Simulation summary

Compound; Space group; Case; Theory; Remark; Result; experiment
Al₂BiLaO₆; P4₂/mcm, tetragonal; -; PBEsol; -; "hole effective mass (harmonic mean over directions) 1.030 m0; energy relative to the I-42m ordering 2.329 meV/atom"; -
MnCl3; R3; -; LDA; doubtful: the gap is so narrow that the bands may be inverted; hole effective mass (harmonic mean over directions) 3.794 m0; -
SnZrHfGeO₈; Pm, monoclinic; uniaxial strain ∥ [001]: -1.5%, transverse dimensions constant; PBEsol; -; "hole effective mass (harmonic mean over directions) 1.709 m0; strain-induced change in total energy 2.547 meV/atom; applied uniaxial stress (σ > 0 for tension) -4.170 GPa"; -
M'-type TaYO₄; -; -; PBE; -; hole effective mass (harmonic mean over directions) 2.101 m0; -
ZrLaNO₂; Pmma, orthorhombic; P = 5 GPa; PBEsol; doubtful; hole effective mass (harmonic mean over directions) 0.591 m0; -
WSnO₅; Pm, monoclinic; +1.5% [001]/[010] shear strain; PBEsol; -; "hole effective mass (harmonic mean over directions) 2.132 m0; τ_shear 0.656 GPa"; -
ScInO₃; P6₃/mmc, hexagonal; -; PBEsol; doubtful; hole effective mass (harmonic mean over directions) 0.667 m0; -
TiBaO₂S; P4/mmm, tetragonal; -; PBEsol; -; "hole effective mass (harmonic mean over directions) 0.575 m0; G_VRH 73.95 GPa; E_Hill 185.3 GPa; elastic modulus C11 235.6 GPa; elastic modulus C12 155.5 GPa"; -
Ga2AlBP4; Pmm2; -; rVV10; doubtful; hole effective mass (harmonic mean over directions) 0.901 m0; -
Ga₂In₂SSe₃; P3m1, trigonal; -; r2SCAN+D3(BJ); -; hole effective mass (harmonic mean over directions) 0.370 m0; -
Se; P3₁21, trigonal; uniaxial strain ε = +1.5% along [0001]; PBE+D3(BJ); doubtful: the k-points may have missed a band edge, or a crossing of bands; hole effective mass (harmonic mean over directions) 0.230 m0; unstrained Se (trigonal, P3121): hole mass 1.4 m_e (density-of-states)
elpasolite LaLiCs₂Cl₆; Fm-3m, cubic; +2.25% [001]/[110] shear strain; r2SCAN; doubtful; hole effective mass (harmonic mean over directions) 1.875 m0; -
LaLuAl2O6; I-42m; -1% uniaxial strain along [110]; PBE; -; "hole effective mass (harmonic mean over directions) 1.089 m0; strain-induced change in total energy 0.804 meV/atom; applied uniaxial stress (σ > 0 for tension) -2.423 GPa"; -
Al₃YN₄; P-43m, cubic; -; WC; -; hole effective mass (harmonic mean over directions) 1.423 m0; -
wurtzite SiC; -; -; PBE; -; hole effective mass (harmonic mean over directions) 0.724 m0; SiC (4H, P63mc): hole mass 1 m_e (density-of-states)
YSi2NbO8; I-4; +0.75% biaxial strain in the (100) plane; PBEsol; -; "hole effective mass (harmonic mean over directions) 1.463 m0; strain-induced change in total energy 1.040 meV/atom; average in-plane stress (tensile positive) 2.550 GPa"; -
spinel CdY₂Se₄; -; -; PBEsol; -; hole effective mass (harmonic mean over directions) 0.316 m0; -
Mg2ZnO3; P-3m1; -0.5% biaxial strain in the (11-20) plane; SCAN; -; hole effective mass (harmonic mean over directions) 1.105 m0; -
AlInO₃; P6₃/mmc, hexagonal; -1.5% (0001) biaxial strain; r2SCAN; -; "hole effective mass (harmonic mean over directions) 1.595 m0; strain-induced change in total energy 5.982 meV/atom; average in-plane stress (tensile positive) -5.668 GPa"; -
Y₃Si₆N₁₁; P4bm, tetragonal; under biaxial strain of +3% in the (001) plane, other dimensions fixed; r2SCAN; -; "hole effective mass (harmonic mean over directions) 1.904 m0; strain-induced change in total energy 25.75 meV/atom; average in-plane stress (tensile positive) 11.36 GPa"; -
AlGaMgSe₄; I-4, tetragonal; -; AM05; -; hole effective mass (harmonic mean over directions) 0.579 m0; -
monoclinic NbAlO₄; -; -; SCAN; doubtful; hole effective mass (harmonic mean over directions) 2.853 m0; -
rock-salt AgBr; Fm-3m; -1% biaxial strain in the (111) plane; PBEsol; doubtful; hole effective mass (harmonic mean over directions) 0.490 m0; "unstrained AgBr (Fm-3m): hole mass 0.79 m_e (single crystal, polaron mass; one of two values from band anisotropy, cyclotron resonance)"
Zn₂CdMgO₄; P3m1, trigonal; -0.5% (0001) biaxial strain; LDA; -; hole effective mass (harmonic mean over directions) 0.373 m0; -